{"compound": "Ag₈LuRbSb₄", "space_group": "No. 12", "method": "PET-OMAD-S (machine-learned potential)", "lowest optical-branch frequency at the BZ center (negative for an imaginary mode) [cm^-1]": 34.75}
{"compound": "TiN", "system": "+1.5% strain along the [111] axis, no transverse cell relaxation", "method": "r²SCAN", "computed electronic band gap [eV]": 0.00, "experiment": "unstrained TiN (rock-salt (B1), Fm-3m): band gap = 0 eV (a metal, no gap)"}
{"compound": "ordered AgTa₀.₅Nb₀.₅O₃", "space_group": "No. 148", "method": "GGA-PBE", "average volume per atom [Å3/atom]": 12.4}
{"compound": "half-Heusler PtTiGe", "system": "-0.8% (001) biaxial strain", "method": "GLLB-SC", "computed E_g^dir [eV]": 2.329}